Computed values

clean InP(110) surface, surface In atom (bonded to 3 P, and to N of the adsorbate; 0.3 Å below the adsorbate-free surface's top heavy atom) beside intact adsorbed SiMe3(NHSiMe3), surface coverage 0.68 nm⁻² by r2SCAN ΔSCF on r2SCAN+rVV10 geometries (remark: its lab check passed, but had no case like this; its calibration, in a metal, may not carry over) -> core-level In 3d5/2 binding energy (from the vacuum level of the adsorbate-free surface, calibrated to one measured line) 449.36 eV